Na2H2I3Br [#42] / BLYP / electron band mass 0.28 m_0
SrMgBr2 [R-3m] / LDA (VWN) / electron band mass 0.39 m_0
SrSbAsO6 [#149] / LAK / electron band mass 0.41 m_0
Zn3Al2Se6 [#146] / r2SCAN / electron band mass 0.17 m_0
K2AgLiTeSe [I212121] / PBEsol / electron band mass 0.17 m_0
Ca2CdZn2Te5 [I-4m2] / PBEsol / electron band mass 0.15 m_0
CsBiIn2Br6 [R3] / WC / electron band mass 1.07 m_0
Al2STeSe [Cc] / SCAN+rVV10 (remark: doubtful) / electron band mass 0.37 m_0
Be2ZnCd3Te6 [P1] / r2SCAN / electron band mass 0.14 m_0
Mg3ZnSe4 [I-42m] / WC / electron band mass 0.16 m_0
Ba2BiSbO5 [P21] / r2SCAN / electron band mass 0.61 m_0
Ca3MgTe4 [P-43m] / PBEsol / electron band mass 0.30 m_0